## bismuth iridium oxide (Bi$_{4}$Ir$_{2}$O$_{11}$) in P$\bar{1}$
DFT-r2SCAN results
occupation n_6s per Bi atom: 1.8
VBM-referenced center of mass of the occupied Bi 6s partial DOS: -9.36 eV
occupation n_6p per Bi atom: 1.3
VBM-referenced center of mass of the occupied Bi 6p partial DOS: -4.81 eV
occupation n_5d per Ir atom: 6.4
VBM-referenced center of mass of the occupied Ir 5d partial DOS: -4.53 eV

## scandium hafnium cobalt silicide (ScHfCoSi$_{2}$) in C2/m
DFT-r2SCAN results
B$_{0}$: 149 GPa

## CeOF$_{2}$ in P4/mmm
r2SCAN shifted to the HSE06 gap results
refractive index n (λ → ∞): 1.65
ε$_{inf}$: 2.72
589 nm refractive index: 1.69
long-wavelength refractive-index anisotropy: 0.461
optical anisotropy Δn (589 nm): 0.512
Abbe number: 25

## barium strontium niobium oxide (Ba$_{3}$SrNb$_{2}$O$_{9}$) in P6$_{3}$/m
DFT-r2SCAN results
CBM effective mass: 2.70 mₑ

## V$_{3}$CrIr$_{4}$ intermetallic in Cmmm
DFT-r2SCAN results
relative change in magnetic moment per unit volumetric strain, (dM/M)/(dV/V): 3.70
bulk modulus of elasticity: 259 GPa

## PaHI2 in P63/mmc
r2SCAN+rVV10 results
absolute local spin moment on Pa including SOC: 1.10 μ_B

## zirconium vanadium ruthenium boride (ZrV$_{2}$Ru$_{5}$B$_{2}$) in P4/mbm
DFT-r2SCAN results
mean Zr Bader volume: 11.6 Å3
mean V Bader volume: 10.6 Å3
mean Ru Bader volume: 16.5 Å3
mean B Bader volume: 7.1 Å3

## platinum aluminum germanide (Pt$_{8}$Al$_{2}$Ge) in C2/m
DFT-r2SCAN results
reflectance at 450 nm: 53 %
reflectance at 550 nm: 56 %
reflectance at 633 nm: 60 %
reflectance at 650 nm: 60 %